Computed values

DFT-r2SCAN run on NaLi₄Cu₃O₁₂ [C2/m] finished: formation enthalpy = -0.95 eV per atom
DFT-r2SCAN run on GeTa2Te4 [P21/c] finished: formation enthalpy = -0.43 eV per atom